Computed values

| Formula | Space group | System | Functional | Remark | Result |
|---|---|---|---|---|---|
| cyclo[CH2CH2CH2CH2CH2CH2](ads) on Ru(10-15) | - | - | r²SCAN+rVV10//rev-vdW-DF2 | the same calculation in rev-vdW-DF2 missed its lab check | surface binding energy of the adsorbate, E_b (negative if bound) -1.05 eV; formation energy with CH4(g) and H2(g) as reference states 3.29 eV |
| AlCl on Mo(110) | - | - | RPBE//rev-vdW-DF2 | the same calculation in rev-vdW-DF2 missed its lab check on binding energies; some starts fell apart, so it may be short-lived | adsorption free energy in the harmonic approximation at 200 °C and 10 Pa -1.24 eV; adsorption free energy in the harmonic approximation at 300 °C and 10 Pa -1.01 eV; adsorption free energy in the harmonic approximation at 400 °C and 10 Pa -0.78 eV |
| Ga dangling bond back-bonded to three N atoms near the SiO2/GaN(1-100) interface | - | at a depth of 0.6 Å in the GaN from interface 1 | HSE | one site in one model; this method failed its lab check on Si and SiC | effective correlation energy U_eff at charge state 0 0.89 eV |
| gas-phase dissociative ionization e⁻ + BMe(NH3) → B(NH3) + CH3⁺ + 2 e⁻ | - | - | PBE0-D3(BJ)//ωB97X-D3(BJ) | not checked against measurements | thermochemical onset at 0 K 13.66 eV |
| Rh | #225 | free-standing (100) slab, 0.76 nm thick,, 4-atomic-layer slab, ordered O adsorption on the top side at a coverage of 6.9 × 10¹⁴ atoms/cm², conduction along [001] at 300 K | r²SCAN | not checked against measurements; for the clean film: magnetic here, unlike the bulk, perhaps spuriously; for the clean film: functionals differ widely on its moments | G_bal/G_bal,clean along the same crystal direction 0.816 |
| Si(100)-(2×1), with one NH2 and one H on each dimer, and every NH2 on the same side of the row | - | Si atom (in C3H9Si; bonded to 3 C, and to N of the surface) of the adsorbed product of the step N-H* + SiMe3(NMe2) → N-SiMe3* + HNMe2, coverage 0.85 per nm² | r²SCAN on r²SCAN+rVV10 geometries | the product may have lower forms | ground-state Bader charge of Si 2.88 e; final-state partial charge on Si from Bader analysis, including the charge of the core hole 2.19 e; Bader electrons gained by the adsorbate upon core-hole creation (overestimates the charge transfer) 0.31 |
| BaPt2Cd4 | P42/mnm | r2SCAN structure | LAK + Boltzmann transport with a constant mean free path | the same calculation in r2SCAN missed its lab check | n_H(295 K) from the magnitude of the mean Hall coefficient 8.69 ×10²² cm⁻³; Hall mobility per nm of mean free path at 295 K 0.401 cm²/Vs |
| reaction Ni(tmeda)Cl* + AlH(CH3)2Cl* → NiH(tmeda)Cl* + Al(CH3)2Cl* on Al/Ni-terminated NiAl(110) | - | tmeda: tetramethylethylenediamine | harmonic transition-state theory on rev-vdW-DF2 | this method missed its lab check on barriers; an earlier saddle may be higher; further bonds break past the saddle | log10 of the site-normalized forward rate constant in s⁻¹ at unit coverages, 200 °C 13.0; log10 of the site-normalized forward rate constant in s⁻¹ at unit coverages, 300 °C 13.1; log10 of the site-normalized forward rate constant in s⁻¹ at unit coverages, 400 °C 13.1; log10 of the reverse rate constant in s⁻¹ at 300 °C, per site at unit coverages 6.1 |
| isolated system of one neutral calcium atom and one neutral germanium atom | - | lowest-energy state found, zero impact parameter, as a function of c.m. collision energy | scalar-relativistic CCSD(T) | not checked against measurements | closest-approach distance at 1 eV 2.155 angstrom; closest-approach distance at 3 eV 1.966 angstrom; closest-approach distance at 10 eV 1.607 angstrom; closest-approach distance at 30 eV 1.314 angstrom; closest-approach distance at 100 eV 1.018 angstrom; closest-approach distance at 300 eV 0.752 angstrom |
| isolated system of one neutral helium atom and one neutral rhenium atom | - | lowest electronic state found, relative to the separated-atom limit | scalar-relativistic LDA | not checked against measurements | interaction energy ΔE_int at 0.35 Å 679.9 eV; interaction energy ΔE_int at 0.4 Å 480.3 eV; interaction energy ΔE_int at 0.45 Å 346.1 eV; interaction energy ΔE_int at 0.5 Å 253.1 eV |
| Si32C16O48H32 model of organosilicate glass (SiCOH) in which one bridge in four is CH2 | - | one NH3 molecule, in one cell's bottleneck (nearest atom of the empty glass 1.92 Å from its center), at the TS, where the tightest contact is H···H at 1.93 Å | r²SCAN+rVV10 | the glass is a bond-switching model; a lower path may be missing; the top is approximate, as no saddle converged | harmonic wavenumber ν̃ of the highest-frequency guest mode in a rigid glass matrix 3550 1/cm; ω_harm of the guest (2nd highest mode, fixed host) 3510 1/cm; harmonic vibrational frequency of the guest's 3rd highest mode with the glass atoms frozen 3400 1/cm; 4th highest harmonic frequency of the guest (host atoms fixed) 1630 1/cm; 5th highest harmonic frequency of the guest (host atoms fixed) 1610 1/cm; 6th highest harmonic frequency of the guest (host atoms fixed) 1240 1/cm |
| pseudomorphic Ag film on Nb(100) | - | 3 ML thick | r²SCAN+rVV10 | - | surface work function 4.25 eV; shortest distance between the first layer and substrate Nb atoms 2.89 angstrom; net atomic charge from Bader analysis, per first-layer atom -0.44 e; layer-resolved Hirshfeld spin moment per atom of the top layer, absolute value 0.00 μ_B; ε_d − E_F (top layer) -4.15 eV |
| 4-atom Rh cluster on the TiN(111) surface terminated with a monolayer of O substituting for the next N layer | - | adsorption only, no surface reaction | GGA-PBEsol | the same calculation in r2SCAN+rVV10 missed its lab check; rests on an intact structure that is metastable against reacting with the surface; its magnetic state differs between methods; an idealized termination | energy of the heaped or upright form less the flat-lying form -0.37 eV |
| low-density amorphous InGaZnO4 (5.24 g/cm³) | - | O atom (bonded to 1 In, 1 Ga and 1 Zn; 3.12 Å from the defect) at an O vacancy holding one H (charge -1; as H on metal; the missing O was bonded to 1 In and 2 Zn; nearest metals In at 1.7 Å, Zn at 1.8 Å, Zn at 1.9 Å, Zn at 2.5 Å and Zn at 3.2 Å) | LAK on r²SCAN geometries | such values missed their lab check; a learned potential made the glass; metals trap two of the electrons, and in HSE06 such forms are almost never as stable as charge +1 | ¹⁷O quadrupole coupling constant (C_Q) 4.37 MHz |
| a-Al2O3 surface at a coverage of 7.2 OH/nm² | - | band of the bend of OH bonded to Al (the lower in wavenumber of 2 such; one mode per cell), 1.1 nm² supercell | r²SCAN+rVV10 | such values missed their lab check in r2SCAN+rVV10; one small patch, and a learned potential made the glass; less sure, as it couples to atoms that were held | harmonic normal-mode frequency 660 1/cm |
| SiO2 film on the Si(111) substrate in model 2 | - | mean line of the regular Si atoms inside the Si in a stack | r²SCAN ΔSCF on HSE06 geometries | one small model of the interface | Si 2p binding energy relative to the Si valence band maximum, calibrated to one measured line 99.30 eV |